Within r²SCAN+SOC, Ta$_4$ZnGaC$_2$ (space group P$\bar{6}$m2) (remark: doubtful: it includes the strain energy of another functional's geometry) is found to have an E$_f$ of -0.54 eV/atom. Within PET-OMat-S (machine-learned potential), Cd$_2$Hg$_4$S$_5$Te (space group P3) is found to have an E$_f$ of -0.28 eV/atom. PtNi$_2$Si$_4$ (space group R$\bar{3}$m) was studied in PET-OMat-S (machine-learned potential), where its E$_f$ equals -0.47 eV/atom. Ta$_8$Ni$_3$Pt (space group P422) was studied in DFT-r2SCAN, where its E$_f$ equals -0.31 eV/atom. Within DFT-HSE06, TiNiGe (space group P$\bar{6}$2m) is found to have an E$_f$ of -0.69 eV/atom. Ta$_5$Ga$_2$C$_3$ (space group R$\bar{3}$m) was studied in DFT-PBEsol, where its E$_f$ equals -0.62 eV/atom. A nanosheet of VSe$_2$ (space group P6$_3$/mmc) (thickness 1 layer) was studied in HSE06+D3(BJ) (remark: doubtful: it includes the strain energy of another functional's geometry), where its E$_f$ equals -0.67 eV/atom. Pt$_4$S$_3$Se$_3$Te$_2$ (space group Cm) was studied in rVV10, where its E$_f$ equals -0.36 eV/atom. Within GAM, Pt$_4$Ni$_4$Ga (space group I4/mmm) (remark: doubtful: it includes the strain energy of another functional's geometry) is found to have an E$_f$ of -0.24 eV/atom. Within SevenNet-0 (machine-learned potential), AgGe$_2$P$_3$ (space group Cc) is found to have an E$_f$ of -0.01 eV/atom. Pd4Cu3In2 (space group C2/m) was studied in DFT-PBEsol, where its E$_f$ equals -0.32 eV/atom. Within DFT (LDA), KNaAuAsO$_4$ (space group I$\bar{4}$) is found to have an E$_f$ of -1.39 eV/atom.